Within LDA, Nb3SeTe8 (C2/m) (sheared by +3.38% between the [100] and [010] axes) is found to have a N(E) within ~0.4 eV of E_F of 0.688 states/eV per atom.

PdAl2 (Fm-3m) was studied in r2SCAN, where its N(E) within ~0.4 eV of E_F equals 0.390 states/eV per atom.

V2Cr2Mo (Amm2) was studied in LDA, where its N(E) within ~0.4 eV of E_F equals 0.748 states/eV per atom.

LuPd2Au (C2/m) was studied in MS-B86bl, where its N(E) within ~0.4 eV of E_F equals 0.202 states/eV per atom.

ordered VSe1.5Te0.5 (P-6m2) (fixed Mo2Se3Te cell) was studied in rVV10, where its N(E) within ~0.4 eV of E_F equals 0.510 states/eV per atom, its spin polarization around the Fermi energy equals -26.37 % and its maximum local spin moment equals 0.974 μB.

Within r²SCAN+rVV10, FeCu5Pt2 (I4/mmm) (remark: not the ground state) is found to have a N(E) within ~0.4 eV of E_F of 0.437 states/eV per atom, a spin polarization around the Fermi energy of -42.08 % and a maximum local spin moment of 3.276 μB.

Ta2Ru3VN6 (P-6m2) was studied in r2SCAN, where its N(E) within ~0.4 eV of E_F equals 0.735 states/eV per atom.

CaZnSi (Cmcm) was studied in LDA, where its N(E) within ~0.4 eV of E_F equals 0.295 states/eV per atom.

Pd2CuAgSn8 (I4/mmm) was studied in WC, where its N(E) within ~0.4 eV of E_F equals 0.430 states/eV per atom.

Y5Si2O12 (C2/m) was studied in optB88-vdW, where its N(E) within ~0.4 eV of E_F equals 0.533 states/eV per atom.

Within r²SCAN-L, Ga6N2P2SbAs (P1) (fixed Al6N2P2SbAs cell) is found to have a N(E) within ~0.4 eV of E_F of 0.051 states/eV per atom.

Within rev-vdW-DF2, YLu3Zn2In2 (I4mm) is found to have a N(E) within ~0.4 eV of E_F of 0.636 states/eV per atom.

Within PBEsol, MnMo2Al3 (Cmmm) (remark: not the ground state) is found to have a N(E) within ~0.4 eV of E_F of 0.762 states/eV per atom, a G_H of 71.54 GPa, an E_VRH of 187.6 GPa, a frequency of the highest optical mode at Γ in the computed cell of 365.9 cm-1, a maximum local spin moment of 1.993 μB and a Voigt-Reuss-Hill Poisson ratio ν_VRH of 0.311.

ZnGeSe3 (R-3) was studied in optB86b-vdW, where its N(E) within ~0.4 eV of E_F equals 0.234 states/eV per atom.

CrMoAu10 (C2/m) was studied in LDA (remark: doubtful), where its N(E) within ~0.4 eV of E_F equals 0.625 states/eV per atom, its spin polarization around the Fermi energy equals 14.89 % and its maximum local spin moment equals 3.791 μB.

bcc chromium was studied in LDA, where its N(E) within ~0.4 eV of E_F equals 0.752 states/eV per atom, its G_H equals 138.1 GPa, its E_VRH equals 359.5 GPa, its C11 equals 573.3 GPa, its C12 equals 165.1 GPa and its C44 equals 105.9 GPa. In the lab, it shows a shear modulus of 115.4 GPa, a Young's modulus of 279 GPa (bcc), a C11 of 350 GPa (single crystal, 293 K), a C12 of 67.8 GPa (bcc, single crystal, 298 K) and a C44 of 100.7 GPa (bcc, 300 K).

CuSiS3 (Pmma) was studied in PBEsol+D3(BJ), where its N(E) within ~0.4 eV of E_F equals 0.383 states/eV per atom.

Within HSE03, ZrTa2Rh9 (P-3m1) is found to have a N(E) within ~0.4 eV of E_F of 0.455 states/eV per atom.

Within r2SCAN, Mn3GaN (P4/mmm) (remark: not the ground state) is found to have a N(E) within ~0.4 eV of E_F of 0.509 states/eV per atom, a frequency of the highest optical mode at Γ in the computed cell of 570.1 cm-1 and a maximum local spin moment of 3.298 μB. When Mn3GaN (cubic, Pm-3m) is measured, the ordered moment is 2.34 μB (for Mn, 4.2 K).

GeSi5C5Sn (P3m1) (at 20 GPa) was studied in BLYP, where its N(E) within ~0.4 eV of E_F equals 0.119 states/eV per atom.

Within HSE06, TiNb5N6 (P-62m) is found to have a N(E) within ~0.4 eV of E_F of 0.233 states/eV per atom.

Within HSE06, Zr4Mo4Al3Ga (Amm2) (under biaxial strain of -2.4% in the (001) plane) is found to have a N(E) within ~0.4 eV of E_F of 0.414 states/eV per atom and an average in-plane normal stress (+ tensile, − compressive) of -7.414 GPa.

YNi2Si2 (I4/mmm) was studied in OFR2, where its N(E) within ~0.4 eV of E_F equals 0.648 states/eV per atom.

Within r2SCAN, YZrIr2Al (F222) is found to have a N(E) within ~0.4 eV of E_F of 0.671 states/eV per atom.

Within r²SCAN+SOC, Pt3Au6ZnHg2 (Cmm2) is found to have a N(E) within ~0.4 eV of E_F of 0.318 states/eV per atom.

Ta4WRu (P4/mmm) was studied in r2SCAN, where its N(E) within ~0.4 eV of E_F equals 0.531 states/eV per atom.

Within HSE06, In6SbPTe4 (C2/m) is found to have a N(E) within ~0.4 eV of E_F of 0.262 states/eV per atom.

Within HSE06, TaRhAuMn (I-4m2) is found to have a N(E) within ~0.4 eV of E_F of 0.282 states/eV per atom, a G_H of 71.80 GPa, an E_VRH of 190.7 GPa, a frequency of the highest optical mode at Γ in the computed cell of 221.6 cm-1, a maximum local spin moment of 4.132 μB and a Voigt-Reuss-Hill Poisson ratio ν_VRH of 0.328.

Within rVV10, molybdenum disulfide (R-3m) is found to have a N(E) within ~0.4 eV of E_F of 0.512 states/eV per atom and a frequency of the highest optical mode at Γ in the computed cell of 378.4 cm-1.

1T-chromium disulfide was studied in LDA, where its N(E) within ~0.4 eV of E_F equals 0.666 states/eV per atom, its spin polarization around the Fermi energy equals 79.24 % and its maximum local spin moment equals 2.385 μB.

Ge3TeSe8 (R-3m) was studied in rVV10, where its N(E) within ~0.4 eV of E_F equals 0.474 states/eV per atom, its G_H equals 15.11 GPa, its E_VRH equals 39.65 GPa, its C11 equals 89.42 GPa, its C12 equals 36.07 GPa and its C13 equals 20.00 GPa.

ordered Mg0.5Zn0.5Hf2 (P4/mmm) was studied in LDA, where its N(E) within ~0.4 eV of E_F equals 0.784 states/eV per atom.